SevenNet-0 (machine-learned potential) gives Zn3CuS4 (P-43m) (+2% uniaxial strain along [111]) an energy relative to the unstrained structure of 2.384 meV/atom and a stress along the uniaxial loading direction (positive for tension) of 1.936 GPa.

r2SCAN predicts that Mg2Cd3ZnO6 (magnesium cadmium zinc oxide) (P2/m, No. 10) (uniaxial strain ε = -0.5% along [010]) has an energy relative to the unstrained structure of 0.198 meV/atom and a stress along the uniaxial loading direction (positive for tension) of -0.914 GPa.

PET-MAD-S 1.6+D3(BJ) (machine-learned potential) predicts that Ga2In4SSe5 (P3m1, No. 156) (uniaxial strain ε = +2.4% along [1-100]) has an energy relative to the unstrained structure of 3.256 meV/atom and a stress along the uniaxial loading direction (positive for tension) of 1.587 GPa.

PBEsol+D3(BJ) predicts that a 2D sheet of AgGa2S5Sb (isotropic in-plane strain of +2%) (remark: doubtful) has an energy relative to the unstrained structure of 4.725 meV/atom.

r2SCAN predicts that ordered Pd5AuSe0.5S0.5 (I4/mmm, No. 139) (+2% uniaxial deformation along [001], cell otherwise fixed) (remark: doubtful: two programs disagree under PBEsol) has an energy relative to the unstrained structure of 3.788 meV/atom.

PET-OMat-S (machine-learned potential) predicts that Co2B (cobalt boride) (I4/mcm, No. 140) (uniaxial strain ε = +1% along [110]) has an energy relative to the unstrained structure of 0.772 meV/atom and a stress along the uniaxial loading direction (positive for tension) of 2.921 GPa.

r2SCAN predicts that Y2Ni4AlSi3 (P-4m2) (+1.6% biaxial strain in the (001) plane) has an energy relative to the unstrained structure of 4.378 meV/atom and a half-trace of the in-plane stress tensor (compression negative) of 3.035 GPa.

MACE-MPA-0 (machine-learned potential) predicts that Fe4TiSi3 (iron titanium silicide) (P4/mmm, No. 123) (+1% isotropic strain within the (001) plane) has an energy relative to the unstrained structure of 3.070 meV/atom and a half-trace of the in-plane stress tensor (compression negative) of 4.474 GPa.